Calculated properties

ordered Ge₀.₃₁₂₅Si₀.₆₈₇₅ in Pm
functional: BLYP
calculated widest gap near the Fermi level: 0.650 eV
calculated gap between filled and empty levels: 0.650 eV